First-principles data

We ran MS0 on TaWInC (P-6m2) and found that its atomic volume is 14.9 Å^3/atom.

We ran r²SCAN on ordered Cd<sub>0.25</sub>Hg<sub>0.75</sub>Te (I-42m) and found that its atomic volume is 35.5 Å^3/atom.

We ran EAM (force field) on TaW<sub>7</sub> intermetallic (P4/mmm) and found that its atomic volume is 16.1 Å^3/atom.

When Si<sub>2</sub>C (I-4m2) is calculated with rSCAN, the atomic volume is 13.0 Å^3/atom.